Si–N bond scission in aqueous Si(OH)3-NHSi(CH3)3, a molecular model of SiCN, by H2O with the aid of H3PO4, 3 additional explicit water molecules, 1 M etchant, associative mechanism by r²SCAN-D4/SMD//B3LYP-D4 (remark: this method missed its lab check) → Gibbs free energy of the reactant complex relative to the separated reactants at 25 °C -13.4 kJ/mol, Gibbs energy of activation Δ‡G for TS1 measured from the isolated reactants (formation of the Si-O bond, 25 °C) 22.2 kJ/mol, relative free energy ΔG of the adduct IM1 at 25 °C (separated reactants taken as zero) 15.9 kJ/mol, G(INT2, adduct) − G(separated reactants) at 25 °C 8.6 kJ/mol, free energy of the third transition state (Si-N bond breaking) with respect to the isolated reactants at 25 °C 22.4 kJ/mol, product-complex free energy at 25 °C, referenced to the free reactants -69.6 kJ/mol
the aqueous oxidation of the Ge-H bond of Ge(GeH3)3-H (a cluster model of germanium) by ClO⁻, 3 further explicit waters, etchant at 1 mol/L, one-step oxidation by ωB97M-V/SMD//B3LYP-D4 (remark: this method missed its lab check) → Gibbs free energy of the reactant complex relative to the separated reactants at 25 °C 29.2 kJ/mol, Gibbs energy of the transition state relative to the separated reactants (Ge-O forms, H-O forms, Ge-H breaks and O-Cl breaks, 25 °C) 108.9 kJ/mol, product-complex free energy at 25 °C, referenced to the free reactants -311.7 kJ/mol